r2SCAN-D4//ωB97X-D3(BJ) predicts that the gas-phase ion-pair formation e⁻ + (CF3)2C=CH2 → CF3CCH2⁻ + CF3⁺ + e⁻ (parent molecule: hexafluoroisobutene) (remark: not checked against measurements) has a thermodynamic threshold energy at 0 K of 11.56 eV.

PBEsol + Landauer transport predicts that the asymmetric 38.2° tilt grain boundary about [111], (0 1 -1)/(-5 8 -3) in fcc Rh (remark: the same calculation in r2SCAN missed its lab check; a form of nearly equal energy has another resistance) has a specific resistance of 0.502 fΩ m², a ⟨R⟩ for electrons impinging from the (0 1 -1) grain of 53.8 %, a ⟨R⟩ for electrons impinging from the (-5 8 -3) grain of 53.4 % and an area-normalised Landauer conductance, G/A of 1.069 ×10¹⁵ S/m².

HSE06 on r2SCAN geometries predicts that a Zn atom (bonded to 4 O; 3.79 Å from the defect) at an O vacancy holding one H (charge -1; as H on metal; the missing O was bonded to 1 In and 2 Zn; nearest metals In at 1.7 Å, Zn at 1.8 Å, Zn at 1.9 Å, Zn at 2.5 Å and Zn at 3.2 Å) in low-density non-crystalline InGaZnO4 (mass density 5.24 g/cm³) (remark: such values missed their lab check; a learned potential made the glass; metals trap two of the electrons, and in HSE06 such forms are almost never as stable as charge +1) has a nuclear quadrupole coupling constant C_Q of ⁶⁷Zn of -29.2 MHz.

harmonic transition-state theory on rev-vdW-DF2 predicts that the reaction BH2N(C(CH3)(NCH3))(CH3)* → Me-amd* + BH2* on Ni(111) (Me-amd: N,N'-dimethylacetamidinate) (remark: this method missed its lab check on barriers) has a log10 k_fwd (s⁻¹) at 200 °C of 4.5, a log10 k_fwd (s⁻¹) at 300 °C of 6.1, a log10 k_fwd (s⁻¹) at 400 °C of 7.2, a log10 of the reverse reaction rate per site in s⁻¹ at unit coverages and 300 °C of 9.8 and a log10 of the reaction probability per incident gas molecule at 300 °C of 0.0.

r2SCAN predicts that Ga on Ru's site at the coherent twin boundary on (10-12) in Ru (P63/mmc) has a q_Bader(Ga), tighter site in the fault plane of 0.42 e, a dNN(Ga), tighter site in the fault plane of 2.541 Å, a QTAIM charge of Ga at a site remote from the fault of 0.43 e, a shortest interatomic distance to Ga at a site far from the fault of 2.665 Å and a defect relaxation volume away from the fault, in the bulk-like region of 0.8 Å³.

PBEsol ΔSCF on r2SCAN+rVV10 geometries predicts that a surface Ti atom (bonded to 2 O and 3 N, and to N of the adsorbate; 1.1 Å below the adsorbate-free surface's top heavy atom; one of 2 alike) beside intact adsorbed NO on TiN(111) slab capped by a complete O plane in place of the next N plane, with one O–H bond per three capping O atoms (coverage 1.08 per nm²) (remark: its lab check passed, but had no case like this; an idealized termination; a bond of the surface opens) has a Ti 2p3/2 chemical shift referenced to the substrate's own Ti 2p3/2 line of 0.28 eV.

ωB97M-V/SMD//B3LYP-D4 gives the aqueous reaction of [B(OH)2F-F]⁻ with H2O, aided by HF, that breaks the B–F bond (3 further explicit waters, etchant at 1 mol/L, dissociative path) (remark: this method missed its lab check) an electronic energy of the pre-reaction complex with respect to the separated reactants of -50.6 kJ mol⁻¹, an electronic energy of the first transition state relative to the separated reactants (B-F breaks and H transfer) of -6.9 kJ/mol, an electronic energy of the intermediate relative to the separated reactants (with the bond broken and nothing in its place) of -24.5 kJ/mol, an electronic energy of the second transition state relative to the separated reactants (B-O forms and H transfer) of -16.8 kJ/mol and an electronic energy ΔE of the product complex referenced to the free reactants of -24.7 kJ mol⁻¹.

HSE06 predicts that C incorporated on the O sublattice (CO) in ferroelectric orthorhombic HfO2 (charge +1, spin 1/2, on the O site with 4 Hf at a mean 2.18 Å, about C1 symmetry, nucleus: O with 4 Hf at 2.14 to 2.22 Å, 2.78 Å from the atom with the most spin) (remark: the electron may be partly the host's own) has an a_iso(¹⁷O) of -8.04 MHz, an electron–nuclear dipolar coupling constant T for ¹⁷O (A∥ = A_iso + 2T) of -2.84 MHz, a ¹⁷O quadrupolar coupling constant CQ of -1.23 MHz, a nuclear quadrupole coupling asymmetry η of 0.70, a Voronoi spin population of the atom of 0.018 electrons and a s-projected spin magnetization within the atom's PAW sphere of 0.001 electrons.